DFT results

Q: What does DFT-r2SCAN give for La4ON3 [Cmmm]?
A: The formation energy is -1.97 eV per atom.

Q: What does DFT-r2SCAN give for In2PtMg3La3 [P-62m]?
A: The formation energy is -0.65 eV per atom.

Task: estimate the DFT-r2SCAN result for GaCa2Ge [Amm2].
Answer: formation energy -0.70 eV per atom

Task: estimate the DFT-r2SCAN result for MnPd5In2 [Fmmm].
Answer: formation energy -0.49 eV per atom

Q: What does DFT-r2SCAN give for SrAg3Cs4F12 [Im-3m]?
A: The formation energy is -2.45 eV per atom.

Task: estimate the r2SCAN+rVV10 result for Tl5AsSe4Br2 [Amm2].
Answer: formation energy -0.50 eV per atom

Task: estimate the r2SCAN+U result for CrLi2NaCl6 [C2/c].
Answer: formation energy -1.78 eV per atom

Task: estimate the r2SCAN+U+rVV10 result for K3Cu2MnBr9 [P-3m1].
Answer: formation energy -1.18 eV per atom

Task: estimate the DFT-r2SCAN result for Al2GaCo5B2 [P4/mbm].
Answer: formation energy -0.35 eV per atom

Task: estimate the r2SCAN+rVV10 result for AuAgSe [P2_1].
Answer: formation energy -0.05 eV per atom

Task: estimate the DFT-r2SCAN result for Ir8Sr3B6 [Fmmm].
Answer: formation energy -0.63 eV per atom

Task: estimate the DFT-r2SCAN result for Ni9Sc2La [P6_3/mmc].
Answer: formation energy -0.37 eV per atom